DFT results

formula, case, functional, remark, result
amorphous In-Ga oxide (In:Ga = 1:5), "O atom (neighbours Ga at 1.87 Å (which has 5 O), Ga at 1.97 Å (4 O), In at 2.03 Å (6 O); 3.56 Å from the defect) at an O vacancy (charge 0; the missing O was bonded to 4 Ga; nearest metals Ga at 1.9 Å, Ga at 1.9 Å, Ga at 2.4 Å, Ga at 2.8 Å and Ga at 3.1 Å)", LAK ΔSCF on r2SCAN geometries, not checked against measurements; a learned potential made the glass; includes a lasting rearrangement of the glass, oxygen 1s core-level binding energy minus its mean value in the film without defects -0.79 eV
clean Rh(111), "band of the symmetric Rh-C stretch of CH3 bonded to two Rh (one mode per cell) at the reacting site before the step Me* + H* → CH4 (earlier: CH4 dissociates at a bond to H), A_cell = 1.0 nm²", rev-vdW-DF2, such values missed their lab check in r2SCAN+rVV10, harmonic vibrational wavenumber ν̃ 414 cm⁻¹
additional Cl atom in a-Ta4N5, "single cell, lowest-energy site, Ta neighbors at 2.41, 2.74, 2.81 and 2.99 Å", r2SCAN, "a most stable site has a host atom moved to another place, and a lower one may have been missed; a learned potential made the glass", "Cl vibrational frequency (frozen host, lowest of three modes) 186 cm⁻¹; second-highest of the three vibrational frequencies of Cl in the frozen host 211 cm⁻¹; highest of the three Cl vibrational frequencies with host atoms fixed 319 cm⁻¹"
GaAs (gallium arsenide), "(V(As)–B(Ga)) defect complex, q = +1, point group Cs", RPBE at r2SCAN's lattice, -, "mean bond length d_B–As from the defect B to its 3 nearest As atoms (64-atom host supercell, 1×1×1 k-mesh) 2.050 Å"
SiH2I2 on the bare AlN(10-10) surface, "coverage 1.08 × 10¹⁴ cm⁻², molecular state", RPBE-D3//r2SCAN+rVV10, "not checked against measurements; at best metastable, as a reacted form is lower in r2SCAN+rVV10", binding energy to the surface (negative if bound) -3.09 eV
"fluorinated monoclinic HfO2(001), with 7.6 bridging F per nm², then modified (added HF: 0.9 per nm²)", "recoil ejection of OH from the surface, outward momentum normal to the surface imparted to the entire OH moiety, attached via 2 O–Hf bonds with its O lying 0.96 Å beneath the topmost atom, 1.06 nm² simulation cell, 0 K", RPBE on r2SCAN geometries, not checked against measurements, single-point removal energy of neutral OH with no geometry optimization 5.71 eV
"clean (2×2) adatom-reconstructed Si(111) surface, with rest atoms, after uptake of 3.9 I atoms/nm²", A = 1.53 nm² per surface cell, rev-vdW-DF2//r2SCAN+rVV10, "a rebuilt layer, which a real surface needn't reach; r2SCAN+rVV10 missed its lab check on level shifts", surface-modification-induced change in vacuum level relative to the electrostatic potential at the slab center 0.26 eV
bare anatase TiO2(101), "surface Ti atom (bonded to 5 O, and to O of the adsorbate; 0.7 Å below the adsorbate-free surface's top heavy atom) beside intact adsorbed acetone, coverage 0.86 per nm²", PBEsol ΔSCF on r2SCAN+rVV10 geometries, "its calibration, in a metal, may not carry over; less sure for a transition metal in a compound", binding energy Eb of the titanium 2p3/2 level with respect to the vacuum level of the surface without adsorbates (calibrated to one measured line) 463.04 eV
the gas-phase oxidative addition IrCp + NH3 → IrH(NH2)Cp, -, transition-state theory with Eckart tunneling on ωB97M-V//ωB97X-D3(BJ), "this method missed its lab check on rates; in ωB97M-V at 300 °C it's limited by collisions, so only an upper bound; needs a change of spin, so may be far slower; overstated, as the saddle lies below the reactants; may be far slower at low pressure; strong spin-orbit coupling is left out", log10 of the triplet-channel high-pressure limiting rate coefficient in cm³ molecule⁻¹ s⁻¹ at 100 °C -9.3; log10 of the triplet-channel high-pressure limiting rate coefficient in cm³ molecule⁻¹ s⁻¹ at 200 °C -9.2; log10 of the triplet-channel high-pressure limiting rate coefficient in cm³ molecule⁻¹ s⁻¹ at 300 °C -9.2; log10 of the triplet-channel high-pressure limiting rate coefficient in cm³ molecule⁻¹ s⁻¹ at 400 °C -9.2
zinc-blende cadmium sulfide, "Sc(Cd) defect, under the most favourable growth conditions for the dopant, Δμ_Sc = -3.16 eV and Δμ_Cd = 0 eV relative to the elemental phases", r2SCAN with HSE06 band edges + a hydrogenic model with r2SCAN's band mass, not checked against measurements, formation energy in the 0 charge state with the Fermi level at the valence band maximum 1.01 eV
short-circuited SrVO3(001)/ZrO2(001)/SrVO3(001) capacitor with a polar Pca2_1 film and SrO-terminated electrodes, "8 cation monolayers, strained cubic perovskite SrVO3 fitted to the film, sharp single-domain model, polarization zero in cubic fluorite", spin-polarized r2SCAN+rVV10 on geometries relaxed without spin, the same calculation in HSE06 missed its lab check; the electrode is strained by up to 6.3%; sensitive to spin, φBn at the interface where P points from the film into the electrode 2.31 eV; hole barrier height for polarization directed toward the interface 2.09 eV
amorphous Ga-Zn-O with Ga:Zn = 5:1, "O atom (bonded to 2 Ga and 1 Zn; 2.86 Å from the defect) at an O vacancy (charge 0; the missing O was bonded to 3 Ga; nearest metals Ga at 1.5 Å, Ga at 1.6 Å, Ga at 2.1 Å, Ga at 3.6 Å and Ga at 3.7 Å)", HSE06 on r2SCAN geometries, such values missed their lab check; a learned potential made the glass, nuclear quadrupole coupling constant C_Q of ¹⁷O 4.98 MHz